Calculated properties

* CH3OH(ads) → CH3(ads) + OH(ads) on Ru(0001) at a p-cymene precoverage of 0.6 nm⁻², 1.59 nm² cell, cymene: p-cymene: rev-vdW-DF2 (remark: this method missed its lab check on clean surfaces' barriers; the clean surface's cell may differ in width) transition-state energy relative to that on the clean surface, both referenced to the gas phase 0.22 eV
* decomposition of AlI3* to AlI2* + I* over aluminum-terminated Al3Ti(110) with preadsorbed bromine (8.6 atoms/nm²), supercell area of 1.4 nm²: harmonic transition-state theory on rev-vdW-DF2 (remark: this method missed its lab check on clean surfaces' barriers; the surface itself rearranges; the layer rearranges into a lower form than its reference; an adsorbed state may be short-lived; it may split as it lands; the layer has a lower arrangement that the search missed; counts from the reactant's rearranged layer; the top may be too high, as its layer is in a higher form than the reactant's; may include a further rebuilding of the surface; may be too fast, as any rise to the separated fragments isn't counted) log10 of the forward rate constant in s⁻¹ at 200 °C -4.8, log10 of the forward rate constant in s⁻¹ at 300 °C -1.9, log10 of the forward rate constant in s⁻¹ at 400 °C 0.2
* gaseous BOCl, name: chlorooxoboron: binary-encounter-Bethe (BEB) theory on G0W0 levels//ωB97X-D3(BJ) (remark: this method missed its lab check) peak electron-impact total ionization cross section (TICS) 5.97 Å²
* β-Ga2O3 in C2/m, No. 12, N_O–Ga_i, charge +1, spin 1/2, on the O site with 3 Ga at a mean 1.87 Å, about Cs symmetry, nucleus: Ga with 4 O at 1.85 to 2.14 Å and 1 Ga at 2.52 Å, part of the defect, 2.52 Å from the atom with the most spin: DD-PBE0 on HSE06 geometries (remark: this charge is never the stable one; the isotropic part lacks core polarization) ⁶⁹Ga isotropic hyperfine coupling 1185 MHz, dipolar hyperfine coupling T(⁶⁹Ga) (A∥ = A_iso + 2T) 56.4 MHz